Calculated properties

Task: estimate the r²SCAN result for rhenium diffusing by the vacancy mechanism in ZrC (space group Fm3̄m) (occupying the Zr lattice site, associated with a missing Zr atom) (remark: this method missed its lab check; a lower path may be missing).
Answer: diffusion activation energy at constant vacancy concentration 3.99 eV

Q: What does r2SCAN ΔSCF on r2SCAN+rVV10 geometries give for a Cl atom (bonded to 4 Cu of the surface) of reacted HCl (split into Cl (on Cu) and H (on Cu)) on bare Cu(100) (coverage 0.99 per nm²) (remark: other products may be lower)?
A: The BE(Cl 2p3/2) relative to the Fermi edge with single-line experimental calibration is 198.68 eV.

Q: What does r2SCAN + Kubo-Greenwood on PBEsol geometries give for randomly placed Nb atoms on Al sites in Al (space group Fm-3m) (5.8 per 100 lattice sites, atoms at rest, averaged over directions)?
A: The ρ_res is 43.3 micro-ohm cm and the residual resistivity per unit defect concentration is 7.5 μΩ cm per % of sites.

Task: estimate the r²SCAN result for Si substituting for Ni at the Σ7 (321)[-111] symmetric tilt grain boundary in CsCl-type NiAl (substituting for Ni 0.6 Å from the boundary plane, one solute atom per 0.92 nm²) (remark: not checked against measurements).
Answer: ΔE_seg from a substitutional site in bulk NiAl (negative = attractive) -0.50 eV

Q: What does CCSD(T)//ωB97X-D3(BJ) give for the protolytic elimination of HI from Ta(OH)₂I₃ + H₂O to form Ta(OH)₃I₂ in the gas phase (remark: the same calculation in ωB97M-V missed its lab check on transition metals' reaction enthalpies)?
A: The heat of reaction ΔH at 298 K is -5.6 kJ/mol.

Q: What does PBEsol give for the polar Pca2₁ phase of HfO₂ with 6.25 cat.% In and compensating vacancies on 1.56% of O sites (uniform switching through the tetragonal structure, (111) film, ε_biax = -2%, one quasirandom Hf₃₀In₂O₆₃ cell) (remark: the same calculation in r2SCAN+rVV10 missed its lab check; the tetragonal structure is distorted; real films switch at far lower fields)?
A: The intrinsic switching field from the maximum slope of the energy path, forward is 13.0 MV/cm and the ideal coercive field from the steepest point of the switching energy profile, backward is 10.1 MV/cm.

Task: estimate the r2SCAN+rVV10 result for Pca2₁ Hf₀.₅Zr₀.₅O₂ with Si on 6.25% and Ce on 6.25% of the cation sites (zero external stress, random alloy modelled by one Hf₁₄Zr₁₄Si₂Ce₂O₆₄ SQS) (remark: not checked against measurements).
Answer: orientationally averaged ε∞ 4.92

Task: estimate the PBEsol ΔSCF on r2SCAN+rVV10 geometries result for a Si atom (in SiH; bonded to H, and to 3 Rh of the surface) of reacted SiH2 (split into SiH (on Rh) and H (on Rh)) on bare Rh(111) (coverage 1.01 per nm²) (remark: its lab check passed, but had no case like this; other products may be lower).
Answer: BE(Si 2p3/2) relative to the Fermi edge with single-line experimental calibration 99.19 eV

Q: What does HISS give for a missing titanium atom in anatase (TiO₂) (total magnetization (μB): 1 for q = -1, 0 for q = -2, metastable minimum for q = -1) (remark: one charge is never the lowest (negative U); the host also self-traps holes; such values missed their lab check)?
A: The vertical PL energy, valence band hole captured by the defect at q = -2 is 0.49 eV.

Task: estimate the transition-state theory on r2SCAN+rVV10 result for the reaction H* + H* → H2(g) (recombinative desorption) at two bonded surface atoms (Al-H and As-H) on (110) surface of AlAs, otherwise clean (slab area 1.36 nm² per cell) (remark: this method missed its lab check on barriers; a higher saddle may lie on the way).
Answer: base-10 logarithm of the rate constant in s⁻¹ for crossing the activation barrier at 400 °C 4.8, base-10 logarithm of the rate constant in s⁻¹ for crossing the activation barrier at 550 °C 6.3 and base-10 logarithm of the rate constant in s⁻¹ for crossing the activation barrier at 700 °C 7.4

Task: estimate the LC-ωPBE-D3(BJ)/SMD//B3LYP-D4 with no outer waters result for the aqueous-phase ligand exchange between [Pt(OH)₄(H₂O)₂] and C₂H₄O₂ yielding [Pt(C₂H₃O₂)(OH)₃(H₂O)₂] + H₂O (ligand, in any protonation state: acetate) (remark: not checked against measurements, and ωB97M-V/SMD's mean absolute error on binding constants is 9.3 log units).
Answer: base-10 logarithm of the equilibrium constant at 25 °C 6.5

Task: estimate the r²SCAN result for an O atom (bonded to 2 Ga and 1 Zn; 2.99 Å from the defect) at an O vacancy with one H 3.5 Å away (charge -1; as H on metal; the missing O was bonded to 1 In and 3 Zn; the metals nearest to the vacant site are In at 1.6 Å, In at 1.8 Å, Zn at 2.0 Å, Zn at 3.6 Å and In at 3.9 Å) in a-InGaZnO₄ (cooling rate 270 K/ps) (remark: such values missed their lab check; a learned potential made the glass; metals trap two of the electrons, and in HSE06 such forms are almost never as stable as charge +1; includes a lasting rearrangement of the glass).
Answer: ¹⁷O C_Q -3.07 MHz and ηQ 0.89

Task: estimate the r²SCAN result for interstitially incorporated Ni in amorphous AlN (Fermi energy at midgap) (remark: not checked against measurements; a learned potential made the glass).
Answer: lowest-energy charge state 0.00 e

Task: estimate the HSE06 on r2SCAN geometries result for an O atom (bonded to 2 Ga and 2 Zn; 3.20 Å from the defect) at an O vacancy holding two H (charge 0; as two H on metals; the missing O was bonded to 4 Zn; nearest metals Zn at 1.8 Å, Zn at 2.1 Å, Zn at 2.4 Å, Zn at 2.8 Å and Ga at 3.4 Å) in a-In–Ga–Zn–O with cation ratio In:Ga:Zn = 1:3:6 (remark: such values missed their lab check; a learned potential made the glass).
Answer: ¹⁷O C_Q 3.36 MHz

Task: estimate the r²SCAN result for cubic BN (F-43m) doped with Ge on 3.12% of the B sites (2.7×10²¹ cm⁻³) (periodic charge-neutral doping, pristine r2SCAN lattice constants) (remark: not checked against measurements).
Answer: mean stress-free linear lattice strain 0.914 %, dopant lattice expansion coefficient β = (Δa/a)/N 3.44 Å³ and theoretical strain-induced band-gap shift (dopant lattice strain only) -0.036 eV

Q: What does r2SCAN+rVV10 give for Ruddlesden-Popper Sr5Ti4O13 with 1 La for Sr and 1 Sc for Ti in 2 formula units (lowest arrangement found, stress-free, space group P1) (remark: not checked against measurements)?
A: The mean bond distance around Sr is 2.701 Å, the shortest Sr–ligand distance is 2.457 Å, the effective coordination number of Sr is 9.9, the largest deviation of Sr from its ideal lattice site is 0.07 Å, the mean bond distance around La is 2.645 Å and the shortest La–ligand distance is 2.413 Å.